PBEsol run on cubic Fr2TlScCl6 [Fm-3m] finished: K0 = 22 GPa
PBEsol run on CaSn2Se3 [P-3m1] finished: K0 = 54 GPa
HSE06 run on Ti2NbCu [Fm-3m] finished: K0 = 141 GPa
HSE06 run on tetragonal ZrNb2Si2 [P4/mbm] finished: K0 = 189 GPa
PBEsol run on monoclinic MgPbSn4Se5S [Pm] finished: K0 = 46 GPa
HSE06 run on hexagonal YHfB4 [P6/mmm], m/n superlattice, m = 1, n = 1 finished: K0 = 211 GPa
PBEsol run on tetragonal ZrTa3C4 [I4/mmm] finished: K0 = 318 GPa
PBEsol run on trigonal ZrTiAs2 [P-3m1] finished: K0 = 123 GPa
PET-OMat-S (machine-learned potential) run on tetragonal CaMgAu2 [P4/mmm] finished: K0 = 61 GPa
HSE06+D3(BJ) run on monoclinic InGaBr6 [C2] finished: K0 = 19 GPa
HSE06 run on trigonal Ir2Si3 [P-3m1] finished: K0 = 231 GPa
MACE-MPA-0 (machine-learned potential) run on tetragonal RuPdNi2Si2 [P4mm] finished: K0 = 192 GPa
PET-OMat-S (machine-learned potential) run on tetragonal Ti4IrZn3 [P4/mmm] finished: K0 = 132 GPa
PET-OMat-S+D3(BJ) (machine-learned potential) run on In2Al5Sb7 [I-4m2] finished: K0 = 50 GPa
PBEsol run on trigonal NaHgBiF6 [P3] finished: K0 = 82 GPa
PBEsol run on orthorhombic CaMg2S3 [Immm] finished: K0 = 71 GPa
PBEsol run on TiMnMo [Imma] finished: K0 = 203 GPa
MACE-MPA-0 (machine-learned potential) run on orthorhombic LaAg2Au2In [Imm2] finished: K0 = 74 GPa
PBEsol run on orthorhombic NaLi2VS2Se2 [Cmm2] finished: K0 = 10 GPa
PBEsol run on GaAl2As3 [C222] finished: K0 = 71 GPa
PBEsol run on rhombohedral ScCu2Ga4 [R-3m] finished: K0 = 100 GPa
PBEsol run on TiRuCoP2 [I-4m2] finished: K0 = 222 GPa
MACE-MPA-0 (machine-learned potential) run on NbIrZn [Cmcm] finished: K0 = 181 GPa
PBEsol run on monoclinic CaPbO3 [C2/m] finished: K0 = 96 GPa